Simulation summary

1. LuOBr (lutetium oxybromide) (P4/nmm, no. 129): optB86b-vdW mass density 7.64 g/cc, E_hull (compound itself excluded from the hull) 18 meV atom⁻¹
2. 3R-ZrCl2 (R3m): diffusion Monte Carlo on cohesion (with LDA's fixed nodes) cohesive energy E_coh from diffusion quantum Monte Carlo 4.80 eV/atom
3. Th2PtCl2 (P-3m1, no. 164): r²SCAN heat of formation -1.8 eV/atom
4. Li2BeH4 (lithium tetrahydroberyllate) (I-42d, no. 122): r²SCAN electronic contribution to the dielectric constant from r2SCAN 3.04
5. B20 manganese monosilicide, double counting: fixed, kelvin: 300: PBEsol+DMFT at 300 K with a fixed double counting magnetic-ion PDOS normalized to the total DOS at the poorer DMFT gap edge (0 when the gap is absent or determined by a wide band) 0.0 %
6. TiSr2O3F2 (P4/nmm, no. 129): HSE calculated smallest direct band-gap energy Eg,dir 4.71 eV
7. V2CaSrO6 (Fm-3m, no. 225): r²SCAN calculated band gap 0.0 eV
8. Os4ReTa3B2 (P4/mbm, no. 127): GGA-PBE heat of formation -0.4 eV/atom
9. Mo2NbCsS6 (Amm2, no. 38): r2SCAN+rVV10 heat of formation -1.2 eV/atom
10. TaAgCl7 (P-1, no. 2): r2SCAN+rVV10 heat of formation -1.3 eV/atom
11. Ba5Ge2Bi (I4/mcm, no. 140): r²SCAN heat of formation -0.8 eV/atom
12. TaZnO3F (P21, no. 4): r2SCAN+rVV10 net spin moment 0.0 μB/atom